DFT results

V_N + F near the Al2SiO5/GaN(0001) interface, 0.8 Å deep in GaN, interface 2, N-face (000-1) GaN/Al2SiO5; TASK (remark: one site in one model; includes a wider rearrangement of the stack; its depth differs with its charge; the same calculation in HSE06 missed its lab check); transition level above valence band of GaN (+2/0): 2.10 eV